Computed values

At the LAK on r2SCAN geometries level, Si3Ge (P-4m2) doped with manganese to 7.5×10²⁰ cm⁻³ (6.25% of the germanium sites) (atomically ordered alloy, neutral dopants on a regular lattice, r2SCAN cell of the dopant-free crystal, SOC off) (remark: not checked against measurements) shows an energy of the conduction valley at 0.33 of the way from Γ to Z relative to the band edge (undoped host) of 0.156 eV and a change on doping in the energy of the conduction valley at 0.33 of the way from Γ to Z relative to the band edge of -0.038 eV.